MACE-MPA-0 (machine-learned potential) run on GaSbSe3 in No. 9 finished: bulk modulus B = 18 GPa
PET-OMat-S (machine-learned potential) run on Al2SbAs in No. 26, 1 + 1 superlattice finished: bulk modulus B = 58 GPa
MACE-MPA-0 (machine-learned potential) run on Ni4GeSi3 in No. 6 finished: bulk modulus B = 157 GPa
PET-OMat-S (machine-learned potential) run on MnFeCo2Pt2Ni2 in No. 123, 2 + 2 superlattice finished: bulk modulus B = 178 GPa